SiH2N(C(CH3)(NCH3))(CH3) on the CoSi2(110) surface terminated by both Co and Si / r²SCAN+rVV10//rev-vdW-DF2 (remark: the same calculation in rev-vdW-DF2 missed its lab check) / ΔE_form (ref. CH4(g), NH3(g), SiH4(g), H2(g)) 2.34 eV
Ti(N(CH3)2)Cl adsorbed on Si/Ti-terminated C54-TiSi2(131) (axes a < b < c) / RPBE//rev-vdW-DF2 (remark: the same calculation in rev-vdW-DF2 missed its lab check) / energy of formation from Ti(s), CH4(g), NH3(g), HCl(g) and H2(g) -1.27 eV
MoO adsorbed on a silicon-terminated Mo3Si(110) slab precovered with 11.8 oxygen atoms per nm², slab cell with a surface area of 1.35 nm² / rev-vdW-DF2 (remark: this method missed its lab check on clean surfaces; the surface itself rearranges; the layer rearranges into a higher form than its reference, and a lower one may exist; the layer has a lower arrangement that the search missed) / formation energy (reference species: Mo(s), H2O(g), H2(g)) 0.49 eV
Al(CH3)2 adsorbed on the Sc-precovered (10.3 nm⁻²), Al/Sc-terminated (111) surface of Al3Sc, slab cell with a surface area of 1.16 nm² / RPBE//rev-vdW-DF2 (remark: the same calculation in rev-vdW-DF2 missed its lab check on clean surfaces) / formation energy (reference species: Al(s), CH4(g), H2(g)) 0.22 eV / E_ads − E_ads(clean surface), positive if weaker -0.70 eV
Mo(PF3)5 on Mo(110) with 6.8 preadsorbed O atoms per nm², slab cell with a surface area of 1.75 nm² / optB88-vdW//rev-vdW-DF2 (remark: the same calculation in rev-vdW-DF2 missed its lab check on clean surfaces; a bond is so stretched that an adsorbate may be little more than its pieces) / formation energy relative to Mo(s), HF(g), PH3(g) and H2(g) -10.87 eV
Ge vacancy near the SiO2/strained Si0.75Ge0.25(110) interface (in-plane lattice parameter of Si), interface 1, 8.7 Å into the Si0.75Ge0.25, site coordinated by 2 Ge and 2 Si, Fermi level at the valence-band maximum of Si0.75Ge0.25, relative to Ge / r²SCAN (remark: one site in one model; not checked against measurements) / formation energy of the defect with charge q = +2 4.20 eV / formation energy of the defect with charge q = +1 3.74 eV / formation energy of the defect with charge q = 0 3.48 eV / formation energy of the defect with charge q = -1 3.73 eV / formation energy of the defect with charge q = -2 4.37 eV / formation energy of the defect with charge q = -3 5.30 eV
oxygen vacancy near the a-HfO2/a-Al2O3 interface, site with 1 Al and 2 Hf neighbors in amorphous Al2O3, 0.1 Å away from interface 1, electron chemical potential at the a-HfO2 VBM, with respect to O2 molecules / r²SCAN (remark: one site in one model; not checked against measurements) / formation energy of the defect with charge q = 0 6.97 eV / formation energy of the defect with charge q = -1 11.04 eV
interstitial hydrogen near the interface between HfO2 and Si(001), 0.7 Å into the amorphous HfO2 from interface 1, the upper (001) face of Si against HfO2, bonded to 1 O at charge +1, bonded to 1 Hf + 1 Si at charge -1, Fermi level at the VBM of Si, against H2 molecules / HISS (remark: one site in one model; its rebonding leaves an atom further out short of a bond; not checked against measurements) / formation energy of the defect with charge q = 0 1.71 eV
SiCHCH2 on θ-CuAl2(101), Al/Cu termination / r²SCAN+rVV10//rev-vdW-DF2 (remark: the same calculation in rev-vdW-DF2 missed its lab check) / formation energy relative to CH4(g), SiH4(g) and H2(g) 2.27 eV
carbon interstitial (C_i) in the vicinity of the Al2O3–4H-SiC(0001) interface, 5.4 Å into the 4H-SiC from interface 2, the C face, (000-1), of 4H-SiC against Al2O3, bonded to 1 C + 2 Si at charge +2, bonded to 4 Si at charge -2, Fermi level at the VBM of 4H-SiC, against graphite / HISS (remark: one site in one model; the defect moves or rebonds away from this site; its depth differs with its charge; not checked against measurements) / formation energy of the defect with charge q = -2 12.48 eV
single hydrogen atom at an oxygen vacancy site in amorphous Ga-Sn-Zn oxide, cation ratio Ga:Sn:Zn = 1:2:4, site mean, E_F set to the CBM, μ values = ½E(O2) and ½E(H2) / DD-PBE0 (remark: a learned potential made the glass; not checked against measurements; some of its traps are shallow in r2SCAN, and may ionise in a larger cell; at some sites another trap is over 1 eV lower) / formation energy at charge -1 3.48 eV
atomic O adsorbed on Ru(10-15) precovered with 1.8 (Cp) per nm², 1.69 nm² cell / RPBE//rev-vdW-DF2 (remark: the same calculation in rev-vdW-DF2 missed its lab check on clean surfaces) / formation energy ΔE_f with respect to gaseous H2O and H2 -0.55 eV
CH3CHCH_ads on iridium (100) / RPBE//rev-vdW-DF2 (remark: the same calculation in rev-vdW-DF2 missed its lab check; some starts fell apart, so it may be short-lived) / formation energy ΔE_f with respect to gaseous CH4 and H2 2.67 eV
molecular O2 interstitial defect in amorphous GaZnO (Ga/Zn = 2/1), next to a void, where at charge 0 it settles as triplet-state O2, both O atoms lacking metal bonds, Fermi level at the bottom of the conduction band, O2 gas as the reference state / r²SCAN (remark: a learned potential made the glass; not checked against measurements, and a related check on crystals missed; without dispersion; one site in one model) / formation energy at charge 0 0.43 eV / formation energy at charge -1 -0.18 eV / formation energy at charge -2 -1.22 eV
O-vacancy defect close to the Al2O3-on-GaAs(001) interface (GaAs termination: Ga), 4.7 Å into the amorphous Al2O3 from interface 2, the lower cation-terminated (001) face of GaAs against Al2O3, at a site bonded to 4 Al, Fermi level at the VBM of GaAs, against O2 molecules / HSE (remark: one site in one model; not checked against measurements) / formation energy of the defect with charge q = +1 5.70 eV / formation energy of the defect with charge q = 0 6.63 eV
CH3CHCH adsorbed on Al-terminated D023-ZrAl3(110) / RPBE//rev-vdW-DF2 (remark: the same calculation in rev-vdW-DF2 missed its lab check) / formation energy ΔE_f with respect to gaseous CH4 and H2 3.01 eV
interstitial O near the interface of monoclinic HfO2(001) on amorphous SiO2, 2.1 Å into the monoclinic HfO2 from interface 1, bonded to 1 O at charge +2, bonded to 1 Hf + 2 Si at charge -2, Fermi level at the VBM of monoclinic HfO2, against O2 molecules / r²SCAN (remark: one site in one model; not checked against measurements) / formation energy of the defect with charge q = -1 2.26 eV
CH3CH2CH adsorbed on Al-terminated Ni2Al3(10-11) / optB88-vdW//rev-vdW-DF2 (remark: the same calculation in rev-vdW-DF2 missed its lab check) / formation energy ΔE_f with respect to gaseous CH4 and H2 1.36 eV
F-for-O substitution in amorphous In-Zn oxide with 1 In to every 2 Zn, at an O site originally bonded to Zn at 1.95 Å, In at 2.15 Å, In at 2.23 Å, Zn at 2.46 Å, In at 2.48 Å, Fermi level at the conduction band minimum, against ½F2 and ½O2 / HSE06 (relaxed in HSE06) (remark: a learned potential made the glass; not checked against measurements; one site in one model) / formation energy at charge +1 -1.84 eV
atomic Ru adsorbed on Ru/Si-terminated CsCl-type RuSi(110) precovered with 12.3 Si per nm², slab cell with a surface area of 0.97 nm² / optB88-vdW//rev-vdW-DF2 (remark: the same calculation in rev-vdW-DF2 missed its lab check on clean surfaces; the surface itself rearranges) / E_form relative to bulk Ru -0.36 eV / E_ads − E_ads(clean surface), positive if weaker -2.13 eV
one C atom replacing Si in the vicinity of the SiO2/4H-SiC(1-100) interface, 0.3 Å into the 4H-SiC from interface 2, at a site bonded to 3 C + 1 O, Fermi level at the VBM of 4H-SiC, against graphite and Si / r²SCAN (remark: one site in one model; includes a wider rearrangement of the stack; not checked against measurements) / formation energy of the defect with charge q = +2 4.80 eV
interstitial O in a non-crystalline In-Ga-Zn mixed oxide (In:Ga:Zn = 1:1:2 by moles of metal), at a site where it rests at charge 0 as a peroxide ion, with O bonded to Ga at 1.89 Å, Ga at 1.97 Å, and O bonded to Zn at 2.10 Å, In at 2.14 Å, Fermi level at the conduction band minimum, against ½O2 / HISS (remark: a learned potential made the glass; not checked against measurements, and a related check on crystals missed; one site in one model; includes a lasting rearrangement of the glass) / formation energy at charge -2 -2.07 eV
adsorbed Co(PF3)4 on CoSi(100) (mixed Co/Si termination, P precoverage 5.1 nm⁻²), slab cell with a surface area of 1.56 nm² / r²SCAN+rVV10//rev-vdW-DF2 (remark: the same calculation in rev-vdW-DF2 missed its lab check on clean surfaces; the surface itself rearranges; the slab's lower magnetic state isn't used) / formation energy relative to Co(s), HF(g), PH3(g) and H2(g) -8.29 eV
interstitial indium near the interface between amorphous Al2O3 and the underlying amorphous InGaZn4O7, 1.6 Å into the amorphous InGaZn4O7 from interface 2, bonded to 5 O at charge +3, bonded to 4 O + 1 Zn at charge +1, Fermi level at the VBM of amorphous InGaZn4O7, against tetragonal In / HSE (remark: one site in one model; includes a wider rearrangement of the stack; the defect moves or rebonds away from this site; not converged with the cell's size; a hybrid's energy for a metal is a doubtful reference; not checked against measurements) / formation energy of the defect with charge q = +2 -3.48 eV / formation energy of the defect with charge q = +1 -1.26 eV
CHCHCCHCHCHCCH_ads on rhodium (100) / rev-vdW-DF2 (remark: this method missed its lab check) / formation energy ΔE_f with respect to gaseous CH4 and H2 6.04 eV
interstitial hydrogen near the interface between GeO2 and Ge(111), 2.9 Å into the Ge from interface 1, bonded to 1 Ge when charged +1 and to 1 Ge when charged -1, Fermi level set to the Ge valence-band maximum, relative to H2 molecules / r²SCAN (remark: one site in one model; not checked against measurements) / formation energy of the defect with charge q = 0 1.17 eV / formation energy of the defect with charge q = -1 1.31 eV
a Si vacancy near the interface of SiO2 on relaxed Si0.5Ge0.5(001), 1.8 Å into the Si0.5Ge0.5 from interface 2, at a site bonded to 1 Ge + 1 O + 2 Si, Fermi level at the VBM of Si0.5Ge0.5, against Si / HSE (remark: one site in one model; not checked against measurements) / formation energy of the defect with charge q = -2 3.70 eV
interstitial O in a non-crystalline In-Ga-Zn mixed oxide (In:Ga:Zn = 5:1:3 by moles of metal), site whose q = 0 relaxed structure is a peroxide, cation distances 2.03 Å (Zn), 2.18 Å (In) and 2.65 Å (In) for one O, 2.10 and 2.16 Å (both In) for the other, n-type limit with E_F at the CBM, ½O2 reservoir / HSE (remark: a learned potential made the glass; not checked against measurements, and a related check on crystals missed; a single hole may be bound too weakly; one site in one model) / formation energy at charge -1 0.62 eV
interstitial O at the interfaces of SiO2 on both polar surfaces of Al0.25Ga0.75N, 0.3 Å into the amorphous SiO2 from interface 2, the N face, (000-1), of Al0.25Ga0.75N against SiO2, bonded to 1 Ga + 1 O + 1 Si at charge +2, bonded to 1 Ga + 1 Si at charge -2, Fermi level at the VBM of Al0.25Ga0.75N, against O2 molecules / HISS (remark: one site in one model; the defect moves or rebonds away from this site; not checked against measurements) / formation energy of the defect with charge q = +2 0.14 eV / formation energy of the defect with charge q = +1 0.19 eV / formation energy of the defect with charge q = 0 0.46 eV
CH2C(C)O/RuAl(110) with mixed Al/Ru termination / RPBE//rev-vdW-DF2 (remark: the same calculation in rev-vdW-DF2 missed its lab check) / formation energy relative to CH4(g), H2O(g) and H2(g) 4.54 eV
V_Se near the a-Al2O3/1L-WSe2 interface, 1.5 Å into the monolayer WSe2 from interface 2, at a site bonded to 3 W, Fermi level at the VBM of monolayer WSe2, against trigonal Se / HISS (remark: one site in one model; not checked against measurements) / formation energy of the defect with charge q = 0 3.23 eV / formation energy of the defect with charge q = -1 4.32 eV
N substituting for O near the interface of Al2O3 on GaN(0001), 4.6 Å into the amorphous Al2O3 from interface 2, the N face, (000-1), of GaN against Al2O3, at a site bonded to 3 Al, Fermi level at the VBM of GaN, against N2 molecules and O2 molecules / HISS (remark: one site in one model; not checked against measurements) / formation energy of the defect with charge q = +1 3.69 eV / formation energy of the defect with charge q = 0 5.15 eV / formation energy of the defect with charge q = -1 7.38 eV